Relaxed structures from a DFT study of the reaction N-H* + TiCp(NMe2)3 → N-Ti(C5H5)(NMe2)2* + HNMe2 (first ligand exchange) on β-Si3N4(0001) with 6.0 NH2 and 6.0 NH per nm²

They can include metastable forms, forms that only their symmetry keeps from distorting, and reference structures, such as a clean host or a free molecule. Many lattices were held, and may come from another functional. Learned potentials proposed many of the starting structures, and made any amorphous part.

A slab (11 C, 68 H, 72 N, 45 Si and 1 Ti atoms), relaxed in r2SCAN+rVV10 with the first 60 atoms held:
197
Lattice="13.1581 0 0 -6.5791 11.3953 0 0 0 30" pbc="T T F"
H 10.907 0.976 6
H 6.859 1.361 6
H 1.971 1.461 6
H 4.328 4.775 6
H 0.28 5.159 6
H 8.55 5.26 6
H -2.251 8.573 6
H 6.859 8.958 6
H 1.971 9.058 6
H 4.546 1.866 6.36
H -0.657 2.727 6.36
H 9.268 3.005 6.359
H -2.033 5.664 6.36
H 5.922 6.525 6.36
H 2.69 6.803 6.359
H 4.546 9.463 6.36
H -0.657 10.323 6.36
H -3.89 10.602 6.359
N 8.772 0 7.197
Si 10.487 0.212 7.197
Si 7.731 1.378 7.197
Si 1.52 2.207 7.197
N -0.203 2.392 7.197
N 4.609 2.426 7.197
N 8.752 2.779 7.197
N 2.193 3.798 7.197
Si 3.908 4.011 7.197
Si 1.152 5.177 7.197
Si 8.099 6.006 7.197
N -1.97 6.225 7.197
N 6.376 6.19 7.197
N 2.173 6.577 7.197
N -4.386 7.597 7.197
Si -2.672 7.809 7.197
Si 7.731 8.975 7.197
Si 1.52 9.804 7.197
N -0.203 9.989 7.197
N 4.609 10.023 7.197
N -4.406 10.375 7.197
N 4.386 0 8.649
N 10.985 1.02 8.649
N 1.97 1.372 8.649
N 6.782 1.406 8.649
Si 5.059 1.591 8.649
Si -1.152 2.42 8.649
Si 9.251 3.586 8.649
N -2.193 3.798 8.649
N 4.406 4.818 8.649
N 0.203 5.205 8.649
N 8.549 5.171 8.649
Si -1.52 5.39 8.649
Si 5.427 6.218 8.649
Si 2.672 7.384 8.649
N 4.386 7.597 8.649
N -2.173 8.617 8.649
N 1.97 8.969 8.649
N 6.782 9.003 8.649
Si 5.059 9.188 8.649
Si -1.152 10.017 8.649
Si -3.908 11.183 8.649
Si 10.493 0.199 10.102
Si 7.739 1.389 10.101
Si 1.505 2.208 10.101
N -0.219 2.39 10.094
N 4.617 2.414 10.093
N 8.76 2.791 10.093
N 2.193 3.799 10.13
Si 3.913 3.999 10.101
Si 1.159 5.19 10.101
Si 8.084 6.006 10.102
N -1.963 6.211 10.094
N 6.359 6.191 10.096
N 2.182 6.591 10.096
N -4.386 7.597 10.131
Si -2.664 7.797 10.102
Si 7.738 8.987 10.101
Si 1.506 9.803 10.104
N -0.219 9.988 10.095
N 4.617 10.009 10.095
N -4.398 10.388 10.093
N 2.193 11.394 10.132
N 4.387 -0.001 11.643
N 10.99 1.001 11.556
N 1.952 1.374 11.554
N 6.795 1.422 11.554
Si 5.075 1.586 11.553
Si -1.163 2.405 11.556
Si 9.247 3.601 11.553
N -2.192 3.797 11.644
N 4.411 4.801 11.557
N 0.215 5.218 11.553
N 8.529 5.173 11.556
Si -1.505 5.383 11.553
Si 5.415 6.208 11.557
Si 2.664 7.399 11.56
N -2.165 8.598 11.556
N 1.948 8.972 11.562
N 6.795 9.019 11.555
Si 5.074 9.186 11.558
Si -1.162 10.005 11.556
Si -3.91 11.198 11.553
N 4.384 7.598 11.653
N -0.159 2.414 12.937
N 4.555 2.445 12.934
N 8.76 2.726 12.935
N -2.024 6.245 12.935
N 6.419 6.22 12.941
N 2.176 6.513 12.94
N -0.161 10.025 12.941
N 4.558 10.05 12.941
N -4.397 10.32 12.934
Si 10.473 0.229 13.02
Si 7.725 1.368 13.015
Si 1.534 2.203 13.017
Si 3.894 4.018 13.013
Si 1.14 5.152 13.017
Si 8.114 6.006 13.018
Si -2.682 7.819 13.016
Si 7.73 8.961 13.013
Si 1.534 9.807 13.027
N 8.769 0.003 13.183
N 2.191 3.792 13.179
N -4.386 7.595 13.179
H 4.127 1.811 13.611
H 9.523 2.67 13.612
H -0.491 3.104 13.615
H -2.461 5.611 13.607
H 2.938 6.458 13.617
H 6.091 6.916 13.613
H 4.118 9.415 13.611
H -3.638 10.271 13.615
H -0.495 10.718 13.613
N 10.907 1.141 14.422
N 6.718 1.32 14.419
N 2.1 1.372 14.424
N 4.34 4.91 14.43
N 0.122 5.066 14.405
N 8.678 5.173 14.423
N -2.237 8.721 14.421
N 6.726 8.896 14.415
N 2.098 8.967 14.424
H 6.039 2.064 14.515
H 5.325 5.128 14.528
H -0.583 5.784 14.51
H 1.816 8 14.519
H -1.261 8.96 14.535
H 6.054 9.642 14.535
H 1.791 0.417 14.551
H 11.886 1.353 14.562
H 8.379 4.216 14.551
H 10.466 0.829 15.278
H 7.221 1.168 15.283
H 2.017 1.904 15.281
H 3.971 4.51 15.284
H 0.582 4.866 15.282
H 8.613 5.703 15.283
H -2.656 8.406 15.286
H 7.21 8.69 15.279
H 2.011 9.458 15.309
H 4.737 7.457 15.776
H 4.392 9.935 15.921
H -0.177 10.623 16.05
H 0.055 7.286 16.304
H 2.423 6.093 16.364
H -0.668 9.123 16.843
C 4.726 7.47 16.877
C 4.395 9.804 17.014
C -0.246 10.109 17.022
H 8.361 0.541 17.086
C 1.83 6.345 17.233
H 4.432 6.483 17.231
C 0.581 6.995 17.203
H 5.765 7.645 17.205
N 3.859 8.508 17.389
H 5.437 9.914 17.358
H 3.818 10.62 17.452
H -0.97 10.682 17.626
N 1.04 10.032 17.691
C 1.481 11.385 17.995
Ti 2.146 8.523 18.27
H 7.248 0.57 18.463
C 0.165 7.214 18.54
C 2.195 6.163 18.589
H 2.328 11.378 18.683
H -0.739 7.719 18.852
H 3.117 5.731 18.953
C 1.159 6.69 19.396
H 4.749 8.736 19.84
N 2.722 9.228 19.973
H 1.148 6.717 20.476
H 0.769 9.82 20.466
C 4.011 9.02 20.591
C 1.739 9.66 20.943
H 4.358 9.937 21.096
H 3.979 8.229 21.361
H 2.044 10.606 21.419
H 1.605 8.924 21.756

A slab (9 C, 61 H, 71 N, 45 Si and 1 Ti atoms), relaxed in r2SCAN+rVV10 with the first 60 atoms held:
187
Lattice="13.1581 0 0 -6.5791 11.3953 0 0 0 30" pbc="T T F"
H 10.907 0.976 6
H 6.859 1.361 6
H 1.971 1.461 6
H 4.328 4.775 6
H 0.28 5.159 6
H 8.55 5.26 6
H -2.251 8.573 6
H 6.859 8.958 6
H 1.971 9.058 6
H 4.546 1.866 6.36
H -0.657 2.727 6.36
H 9.269 3.005 6.359
H -2.033 5.664 6.36
H 5.922 6.525 6.36
H 2.689 6.803 6.359
H 4.546 9.463 6.36
H -0.657 10.323 6.36
H -3.89 10.602 6.359
N 8.772 0 7.197
Si 10.487 0.212 7.197
Si 7.731 1.379 7.197
Si 1.52 2.207 7.197
N -0.203 2.392 7.197
N 4.609 2.426 7.197
N 8.752 2.779 7.197
N 2.193 3.798 7.197
Si 3.908 4.011 7.197
Si 1.152 5.177 7.197
Si 8.099 6.006 7.197
N -1.97 6.225 7.197
N 6.376 6.191 7.197
N 2.173 6.577 7.197
N -4.386 7.597 7.197
Si -2.672 7.809 7.197
Si 7.731 8.975 7.197
Si 1.52 9.804 7.197
N -0.203 9.989 7.197
N 4.609 10.023 7.197
N -4.406 10.375 7.197
N 4.386 0 8.649
N 10.985 1.02 8.649
N 1.97 1.372 8.649
N 6.783 1.406 8.649
Si 5.059 1.591 8.649
Si -1.152 2.42 8.649
Si 9.251 3.586 8.649
N -2.193 3.799 8.649
N 4.406 4.818 8.649
N 0.203 5.205 8.649
N 8.549 5.171 8.649
Si -1.52 5.389 8.649
Si 5.427 6.218 8.649
Si 2.672 7.384 8.649
N 4.386 7.597 8.649
N -2.173 8.617 8.649
N 1.97 8.969 8.649
N 6.782 9.003 8.649
Si 5.059 9.188 8.649
Si -1.152 10.017 8.649
Si -3.908 11.183 8.649
Si 10.491 0.2 10.102
Si 7.739 1.389 10.1
Si 1.504 2.208 10.1
N -0.219 2.393 10.093
N 4.611 2.412 10.085
N 8.763 2.789 10.092
N 2.19 3.801 10.133
Si 3.911 3.997 10.096
Si 1.159 5.194 10.103
Si 8.086 6.006 10.1
N -1.961 6.212 10.094
N 6.36 6.189 10.093
N 2.18 6.597 10.1
N -4.386 7.597 10.131
Si -2.663 7.798 10.101
Si 7.737 8.986 10.098
Si 1.507 9.799 10.119
N -0.217 9.985 10.097
N 4.613 10.007 10.095
N -4.401 10.388 10.091
N 2.192 11.392 10.134
N 6.79 1.431 11.548
Si 5.069 1.575 11.536
Si -3.913 11.197 11.55
N 10.991 1.001 11.555
N 1.943 1.372 11.553
Si -1.165 2.408 11.552
Si 9.253 3.599 11.552
N -2.188 3.802 11.643
N 4.413 4.795 11.551
N 0.217 5.231 11.56
N 8.533 5.17 11.552
Si -1.504 5.39 11.557
Si 5.415 6.203 11.552
Si 2.661 7.407 11.566
N -2.163 8.597 11.555
N 1.939 8.975 11.593
N 6.79 9.018 11.55
Si 5.07 9.181 11.555
Si -1.157 10.002 11.562
N -2.194 11.386 11.633
N 4.384 7.592 11.657
N -0.163 2.425 12.934
N 4.506 2.421 12.901
N 8.777 2.718 12.933
N 6.426 6.221 12.931
N -2.02 6.252 12.942
N 4.544 10.043 12.933
N -4.402 10.322 12.931
Si 10.47 0.229 13.019
Si 7.718 1.375 13.014
Si 1.528 2.205 13.015
Si 3.888 4.003 12.999
Si 1.14 5.158 13.023
Si 8.121 6.004 13.012
N 2.195 6.51 12.956
Si -2.684 7.827 13.016
Si 7.729 8.961 13.004
N -0.164 10.035 12.954
Si 1.53 9.815 13.087
N 8.765 0.015 13.19
N 2.185 3.796 13.185
N 8.77 7.595 13.173
H 4.062 1.787 13.568
H 9.536 2.659 13.614
H -0.501 3.109 13.613
H -2.454 5.618 13.616
H 2.996 6.379 13.579
H 6.112 6.927 13.597
H 4.143 9.416 13.63
H -3.637 10.258 13.606
H -0.515 10.712 13.633
H 5.915 2.095 14.277
H 1.925 7.976 14.307
N 10.953 1.09 14.438
N 2.089 1.37 14.419
N 6.646 1.397 14.363
N 4.383 4.875 14.395
N 0.128 5.083 14.419
N 8.678 5.169 14.418
N -2.268 8.752 14.411
N 6.725 8.897 14.408
H 1.795 0.41 14.542
H 11.942 1.304 14.492
H 8.383 4.207 14.526
H 5.367 5.101 14.473
H -0.563 5.808 14.549
N 1.992 8.978 14.529
H 6.073 9.66 14.542
H -1.295 8.989 14.551
H 4.571 7.437 15.018
H 10.651 0.585 15.267
H 7.092 1.467 15.264
H 2.034 1.895 15.281
H 4.008 4.55 15.276
H 0.581 4.826 15.285
H 8.58 5.686 15.282
H -2.692 8.424 15.269
H 7.222 8.673 15.26
H -0.106 7.666 15.93
C 4.194 7.542 16.023
H 2.45 6.155 16.05
H 1.159 11.319 16.142
H 8.886 1.285 16.203
Ti 2.436 9.117 16.433
C 3.082 6.861 16.574
C 8.512 0.403 16.747
H 5.502 9.118 16.866
C -0.214 7.959 16.978
C 4.682 8.428 16.998
N 3.007 10.86 17.018
H -1.258 8.274 17.141
N 0.7 9.024 17.31
H 10.975 0.999 17.425
H -0.057 7.057 17.603
H 8.04 0.754 17.679
C 10.579 0.073 17.872
C 2.91 7.306 17.908
H 4.839 10.799 18.057
C 3.89 8.281 18.169
H 2.136 6.984 18.591
C 0.521 9.438 18.682
H 10.144 0.356 18.845
H -0.491 9.844 18.84
H 1.243 10.211 18.955
H 3.997 8.839 19.089
H 0.641 8.599 19.393

A slab (9 C, 61 H, 71 N, 45 Si and 1 Ti atoms), relaxed in r2SCAN+rVV10 with the first 60 atoms held:
187
Lattice="13.1581 0 0 -6.5791 11.3953 0 0 0 30" pbc="T T F"
H 10.907 0.976 6
H 6.859 1.361 6
H 1.971 1.461 6
H 4.328 4.775 6
H 0.28 5.159 6
H 8.55 5.26 6
H -2.251 8.573 6
H 6.859 8.958 6
H 1.971 9.058 6
H 4.546 1.866 6.36
H -0.657 2.727 6.36
H 9.269 3.005 6.359
H -2.033 5.664 6.36
H 5.922 6.525 6.36
H 2.689 6.803 6.359
H 4.546 9.463 6.36
H -0.657 10.323 6.36
H -3.89 10.602 6.359
N 8.772 0 7.197
Si 10.487 0.212 7.197
Si 7.731 1.379 7.197
Si 1.52 2.207 7.197
N -0.203 2.392 7.197
N 4.609 2.426 7.197
N 8.752 2.779 7.197
N 2.193 3.798 7.197
Si 3.908 4.011 7.197
Si 1.152 5.177 7.197
Si 8.099 6.006 7.197
N -1.97 6.225 7.197
N 6.376 6.191 7.197
N 2.173 6.577 7.197
N -4.386 7.597 7.197
Si -2.672 7.809 7.197
Si 7.731 8.975 7.197
Si 1.52 9.804 7.197
N -0.203 9.989 7.197
N 4.609 10.023 7.197
N -4.406 10.375 7.197
N 4.386 0 8.649
N 10.985 1.02 8.649
N 1.97 1.372 8.649
N 6.783 1.406 8.649
Si 5.059 1.591 8.649
Si -1.152 2.42 8.649
Si 9.251 3.586 8.649
N -2.193 3.799 8.649
N 4.406 4.818 8.649
N 0.203 5.205 8.649
N 8.549 5.171 8.649
Si -1.52 5.389 8.649
Si 5.427 6.218 8.649
Si 2.672 7.384 8.649
N 4.386 7.597 8.649
N -2.173 8.617 8.649
N 1.97 8.969 8.649
N 6.782 9.003 8.649
Si 5.059 9.188 8.649
Si -1.152 10.017 8.649
Si -3.908 11.183 8.649
Si 10.491 0.2 10.1
Si 7.74 1.387 10.097
Si 1.504 2.208 10.1
N -0.219 2.393 10.093
N 4.611 2.412 10.086
N 8.763 2.789 10.091
N 2.19 3.801 10.132
Si 3.911 3.997 10.097
Si 1.158 5.194 10.104
Si 8.085 6.006 10.1
N -1.962 6.211 10.095
N 6.359 6.19 10.094
N 2.18 6.597 10.101
N -4.386 7.597 10.129
Si -2.664 7.797 10.101
Si 7.737 8.987 10.098
Si 1.507 9.798 10.119
N -0.217 9.983 10.097
N 4.613 10.007 10.095
N -4.401 10.388 10.091
N 2.193 11.391 10.132
N 6.79 1.425 11.542
Si 5.071 1.575 11.538
N 6.79 9.017 11.549
Si -3.912 11.197 11.55
N 10.989 1.003 11.552
N 1.946 1.373 11.553
Si -1.164 2.407 11.553
Si 9.25 3.598 11.552
N -2.19 3.8 11.647
N 4.411 4.796 11.552
N 0.216 5.229 11.561
N 8.533 5.171 11.551
Si -1.505 5.389 11.559
Si 5.414 6.203 11.553
Si 2.661 7.407 11.568
N -2.165 8.597 11.554
N 1.941 8.975 11.593
Si 5.07 9.183 11.556
Si -1.157 10.001 11.561
N -2.194 11.386 11.634
N 4.383 7.594 11.66
N -0.162 2.418 12.936
N 4.526 2.426 12.907
N 8.761 2.722 12.932
N 6.424 6.22 12.932
N -2.019 6.253 12.944
N 4.551 10.051 12.936
N -4.405 10.322 12.93
Si 10.466 0.235 13.016
Si 7.713 1.37 13.007
Si 1.531 2.203 13.016
Si 3.892 4.002 13.001
Si 1.141 5.156 13.023
Si 8.119 6.002 13.012
N 2.192 6.512 12.958
Si -2.686 7.827 13.014
Si 7.729 8.96 13.002
N -0.166 10.026 12.955
Si 1.529 9.816 13.085
N 8.763 0.014 13.181
N 2.188 3.795 13.183
N 8.768 7.593 13.171
H 4.104 1.792 13.587
H 9.517 2.66 13.615
H -0.502 3.097 13.618
H -2.45 5.62 13.62
H 2.992 6.38 13.581
H 6.109 6.925 13.598
H 4.155 9.426 13.636
H -3.64 10.258 13.606
H -0.511 10.716 13.625
H 1.924 7.987 14.327
N 10.916 1.113 14.433
N 6.661 1.343 14.369
N 2.094 1.37 14.421
H 5.972 2.083 14.407
N 4.378 4.877 14.399
N 0.129 5.078 14.42
N 8.672 5.167 14.42
N -2.279 8.758 14.407
N 6.726 8.896 14.408
H 1.796 0.412 14.547
H 11.902 1.315 14.539
H 8.373 4.206 14.525
H 5.362 5.098 14.487
H -1.309 9.008 14.544
N 1.99 8.992 14.537
H 6.08 9.663 14.547
H -0.557 5.806 14.556
H 4.525 7.399 14.996
H 10.548 0.644 15.257
H 7.129 1.229 15.254
H 2.036 1.898 15.282
H 3.988 4.562 15.276
H 0.584 4.815 15.283
H 8.555 5.684 15.282
H -2.699 8.428 15.265
H 7.228 8.666 15.256
H -0.126 7.753 15.888
C 4.169 7.529 16.005
H 2.397 6.183 16.087
H 8.779 1.39 16.413
Ti 2.443 9.153 16.434
H 7.59 0.063 16.621
C 3.055 6.882 16.587
H 5.539 9.072 16.802
C -0.222 8.011 16.945
C 8.508 0.506 17.013
C 4.695 8.418 16.957
N 3.004 10.92 17.015
H -1.259 8.333 17.132
H 10.988 1.065 17.346
N 0.709 9.052 17.305
H -0.066 7.088 17.538
C 10.709 0.076 17.741
H 5.008 10.831 17.679
C 2.919 7.35 17.918
H 8.297 0.861 18.035
C 3.924 8.308 18.145
H 2.153 7.053 18.62
C 0.541 9.426 18.691
H 10.463 0.223 18.806
H -0.448 9.883 18.856
H 1.303 10.146 19.001
H 4.064 8.879 19.053
H 0.606 8.555 19.369

A slab (9 C, 61 H, 71 N, 45 Si and 1 Ti atoms), relaxed in r2SCAN+rVV10 with the first 60 atoms held:
187
Lattice="13.1581 0 0 -6.5791 11.3953 0 0 0 30" pbc="T T F"
H 10.907 0.976 6
H 6.859 1.361 6
H 1.971 1.461 6
H 4.328 4.775 6
H 0.28 5.159 6
H 8.55 5.26 6
H -2.251 8.573 6
H 6.859 8.958 6
H 1.971 9.058 6
H 4.546 1.866 6.36
H -0.657 2.727 6.36
H 9.269 3.005 6.359
H -2.033 5.664 6.36
H 5.922 6.525 6.36
H 2.689 6.803 6.359
H 4.546 9.463 6.36
H -0.657 10.323 6.36
H -3.89 10.602 6.359
N 8.772 0 7.197
Si 10.487 0.212 7.197
Si 7.731 1.379 7.197
Si 1.52 2.207 7.197
N -0.203 2.392 7.197
N 4.609 2.426 7.197
N 8.752 2.779 7.197
N 2.193 3.798 7.197
Si 3.908 4.011 7.197
Si 1.152 5.177 7.197
Si 8.099 6.006 7.197
N -1.97 6.225 7.197
N 6.376 6.191 7.197
N 2.173 6.577 7.197
N -4.386 7.597 7.197
Si -2.672 7.809 7.197
Si 7.731 8.975 7.197
Si 1.52 9.804 7.197
N -0.203 9.989 7.197
N 4.609 10.023 7.197
N -4.406 10.375 7.197
N 4.386 0 8.649
N 10.985 1.02 8.649
N 1.97 1.372 8.649
N 6.783 1.406 8.649
Si 5.059 1.591 8.649
Si -1.152 2.42 8.649
Si 9.251 3.586 8.649
N -2.193 3.799 8.649
N 4.406 4.818 8.649
N 0.203 5.205 8.649
N 8.549 5.171 8.649
Si -1.52 5.389 8.649
Si 5.427 6.218 8.649
Si 2.672 7.384 8.649
N 4.386 7.597 8.649
N -2.173 8.617 8.649
N 1.97 8.969 8.649
N 6.782 9.003 8.649
Si 5.059 9.188 8.649
Si -1.152 10.017 8.649
Si -3.908 11.183 8.649
Si 10.49 0.198 10.096
Si 7.739 1.388 10.101
Si 1.508 2.209 10.1
N -0.216 2.392 10.09
N 4.615 2.412 10.093
N 8.761 2.79 10.091
N 2.193 3.801 10.13
Si 3.914 3.997 10.1
Si 1.16 5.193 10.101
Si 8.083 6.006 10.1
N -1.962 6.211 10.092
N 6.358 6.191 10.095
N 2.177 6.599 10.1
N -4.387 7.597 10.129
Si -2.665 7.796 10.098
Si 7.737 8.987 10.099
Si 1.507 9.801 10.118
N -0.218 9.984 10.095
N 4.612 10.006 10.095
N -4.4 10.389 10.093
N 2.192 11.392 10.128
N 10.995 1 11.542
Si -1.16 2.405 11.549
Si -1.504 5.38 11.55
N 1.954 1.376 11.554
N 6.795 1.426 11.553
Si 5.077 1.585 11.553
Si 9.249 3.6 11.551
N -2.19 3.794 11.639
N 4.408 4.799 11.555
N 0.217 5.223 11.554
N 8.529 5.171 11.551
Si 5.41 6.206 11.554
Si 2.655 7.41 11.567
N -2.167 8.595 11.552
N 1.941 8.98 11.595
N 6.788 9.017 11.551
Si 5.067 9.183 11.558
Si -1.162 10.002 11.555
Si -3.91 11.198 11.553
N -2.193 11.393 11.643
N 4.378 7.596 11.657
N -0.152 2.421 12.928
N 4.564 2.447 12.935
N 8.757 2.736 12.935
N -2.025 6.238 12.929
N 6.418 6.217 12.934
N -0.168 10.035 12.942
N 4.551 10.052 12.94
N -4.401 10.315 12.934
Si 10.471 0.24 13.005
Si 7.726 1.377 13.017
Si 1.54 2.207 13.017
Si 3.902 4.016 13.016
Si 1.141 5.154 13.017
Si 8.111 5.999 13.014
N 2.174 6.523 12.955
Si -2.692 7.808 13.002
Si 7.726 8.954 13.004
Si 1.527 9.83 13.08
N 8.772 0.017 13.166
N 2.196 3.798 13.185
N 8.764 7.588 13.167
H 4.158 1.813 13.625
H 9.52 2.668 13.614
H -0.496 3.102 13.608
H -2.452 5.605 13.607
H 2.972 6.431 13.588
H 6.084 6.899 13.616
H 4.173 9.426 13.649
H -3.639 10.261 13.612
H -0.521 10.736 13.596
N 10.904 1.16 14.393
N 6.737 1.308 14.427
N 2.101 1.372 14.423
N 4.356 4.923 14.415
N 0.121 5.068 14.407
N 8.674 5.175 14.425
H 1.695 8.035 14.399
N -2.244 8.695 14.409
N 6.721 8.894 14.415
H 1.793 0.417 14.549
H 11.889 1.359 14.513
H 5.343 5.117 14.529
H -0.557 5.804 14.55
H -1.252 8.855 14.518
H 6.087 9.677 14.52
H 6.085 2.059 14.6
H 8.387 4.214 14.553
N 1.901 9.023 14.575
H 10.509 0.717 15.217
H 7.225 1.019 15.267
H 2.035 1.902 15.283
H 3.937 4.613 15.283
H 0.565 4.786 15.27
H 8.598 5.707 15.282
H -2.651 8.346 15.268
H 7.252 8.751 15.267
H 2.177 6.316 15.497
H -0.519 10.234 15.534
H 4.573 7.248 16.204
C 2.406 6.815 16.424
H 5.572 11.178 16.412
Ti 2.246 9.256 16.491
H 5.257 9.44 16.522
C -0.582 10.328 16.611
C 3.672 7.318 16.801
N 3.569 10.661 16.847
H -1.027 11.311 16.832
C 4.994 10.408 16.948
H -1.28 9.565 16.998
H 10.503 1.338 17.114
N 0.728 10.205 17.208
H 8.818 0.828 17.333
H 0.42 6.915 17.423
C 1.481 7.13 17.438
C 9.854 0.535 17.498
H 5.337 10.428 17.998
C 3.528 7.927 18.071
C 2.18 7.809 18.463
H 10.039 0.485 18.585
H 4.31 8.411 18.64
C 0.652 10.519 18.621
H 6.849 0.146 18.766
H 1.629 10.462 19.101
H -0.036 9.838 19.152
H 1.752 8.182 19.381

A slab (9 C, 61 H, 71 N, 45 Si and 1 Ti atoms), relaxed in r2SCAN+rVV10 with the first 60 atoms held:
187
Lattice="13.1581 0 0 -6.5791 11.3953 0 0 0 30" pbc="T T F"
H 10.907 0.976 6
H 6.859 1.361 6
H 1.971 1.461 6
H 4.328 4.775 6
H 0.28 5.159 6
H 8.55 5.26 6
H -2.251 8.573 6
H 6.859 8.958 6
H 1.971 9.058 6
H 4.546 1.866 6.36
H -0.657 2.727 6.36
H 9.268 3.005 6.359
H -2.033 5.664 6.36
H 5.922 6.525 6.36
H 2.69 6.803 6.359
H 4.546 9.463 6.36
H -0.657 10.323 6.36
H -3.89 10.602 6.359
N 8.772 0 7.197
Si 10.487 0.212 7.197
Si 7.731 1.378 7.197
Si 1.52 2.207 7.197
N -0.203 2.392 7.197
N 4.609 2.426 7.197
N 8.752 2.779 7.197
N 2.193 3.798 7.197
Si 3.908 4.011 7.197
Si 1.152 5.177 7.197
Si 8.099 6.006 7.197
N -1.97 6.225 7.197
N 6.376 6.19 7.197
N 2.173 6.577 7.197
N -4.386 7.597 7.197
Si -2.672 7.809 7.197
Si 7.731 8.975 7.197
Si 1.52 9.804 7.197
N -0.203 9.989 7.197
N 4.609 10.023 7.197
N -4.406 10.375 7.197
N 4.386 0 8.649
N 10.985 1.02 8.649
N 1.97 1.372 8.649
N 6.782 1.406 8.649
Si 5.059 1.591 8.649
Si -1.152 2.42 8.649
Si 9.251 3.586 8.649
N -2.193 3.798 8.649
N 4.406 4.818 8.649
N 0.203 5.205 8.649
N 8.549 5.171 8.649
Si -1.52 5.39 8.649
Si 5.427 6.218 8.649
Si 2.672 7.384 8.649
N 4.386 7.597 8.649
N -2.173 8.617 8.649
N 1.97 8.969 8.649
N 6.782 9.003 8.649
Si 5.059 9.188 8.649
Si -1.152 10.017 8.649
Si -3.908 11.183 8.649
N 8.775 0.001 10.132
Si 10.498 0.198 10.104
Si 7.739 1.391 10.1
Si 1.505 2.207 10.101
N -0.219 2.391 10.095
N 4.617 2.416 10.091
N 8.761 2.792 10.093
N 2.193 3.799 10.131
Si 3.914 4 10.099
Si 1.158 5.189 10.101
Si 8.086 6.009 10.102
N -1.966 6.209 10.093
N 6.36 6.195 10.095
N 2.181 6.591 10.094
N -4.389 7.6 10.134
Si -2.667 7.797 10.099
Si 7.732 8.99 10.119
Si 1.505 9.808 10.097
N -0.217 9.995 10.086
N 4.624 10.007 10.101
N -4.404 10.391 10.097
Si 5.074 1.588 11.549
N -2.158 8.599 11.544
Si -1.172 10.016 11.537
N 4.378 0.006 11.633
N 11 0.995 11.561
N 1.947 1.374 11.555
N 6.795 1.427 11.553
Si -1.16 2.406 11.559
Si 9.246 3.603 11.553
N 10.965 3.793 11.646
N 4.414 4.805 11.551
N 0.211 5.219 11.552
N 8.533 5.176 11.554
Si -1.509 5.381 11.553
Si 5.418 6.212 11.556
Si 2.665 7.403 11.553
N 1.947 8.975 11.552
N 6.803 9.027 11.594
Si 5.084 9.186 11.568
Si -3.919 11.195 11.562
N 4.385 7.601 11.658
N -0.154 2.421 12.944
N 4.561 2.45 12.93
N 8.756 2.728 12.934
N -2.026 6.241 12.934
N 6.429 6.234 12.933
N 2.174 6.52 12.932
N -0.16 10.071 12.905
Si 10.474 0.232 13.024
Si 7.722 1.372 13.016
Si 1.542 2.211 13.015
Si 3.897 4.02 13.003
Si 1.14 5.16 13.012
Si 8.127 6.013 13.018
Si -2.668 7.826 13.01
Si 1.52 9.824 13
N 4.541 10.038 12.958
N -4.388 10.322 12.955
Si 7.737 8.961 13.087
N 8.772 0.007 13.184
N 2.193 3.803 13.172
N -4.368 7.597 13.187
H 4.122 1.82 13.605
H 9.516 2.682 13.616
H -0.486 3.114 13.617
H -2.455 5.615 13.618
H 2.942 6.439 13.599
H 6.086 6.891 13.633
H 4.024 9.411 13.578
H -3.62 10.279 13.628
H -0.494 10.761 13.579
H 5.945 9.529 14.312
N 10.913 1.148 14.419
N 6.719 1.303 14.42
N 2.141 1.39 14.407
N 4.345 4.919 14.409
N 0.141 5.093 14.42
N 8.644 5.173 14.437
N -2.143 8.749 14.366
H -1.161 8.996 14.354
N 2.032 8.963 14.397
H 1.868 0.426 14.543
H 6.035 2.037 14.545
H 8.327 4.215 14.517
H 5.333 5.097 14.543
H -0.54 5.832 14.539
H 1.735 7.999 14.481
N 6.784 8.975 14.532
H 11.886 1.382 14.554
H 4.144 7.556 15.001
H 10.456 0.893 15.283
H 7.202 1.087 15.282
H 2.065 1.917 15.267
H 3.903 4.596 15.26
H 0.639 4.906 15.281
H 8.39 5.708 15.264
H -2.41 8.367 15.259
H 1.948 9.455 15.276
H 0.159 0.04 15.899
C 4.428 7.815 16.008
H 4.132 10.022 16.06
H -3.262 6.871 16.311
Ti 6.687 8.515 16.433
H -3.82 8.569 16.429
C 4.414 9.112 16.574
H 5.1 5.874 16.831
C -3.858 7.585 16.902
C -6.123 11.392 16.949
C 4.939 6.931 16.973
N 7.92 7.142 17.024
H 1.26 0.732 17.113
N -5.683 10.064 17.303
H 8.527 5.152 17.379
H 12.753 0.33 17.562
C 7.876 5.929 17.81
H 6.869 5.522 17.875
H -3.381 7.671 17.893
C 4.885 9.017 17.907
C 5.22 7.673 18.153
H 5.004 9.84 18.598
C -5.259 10.018 18.683
H 8.242 6.108 18.836
H -4.386 10.669 18.846
H -4.984 9.002 18.976
H 5.646 7.282 19.067
H 7.11 10.366 19.376
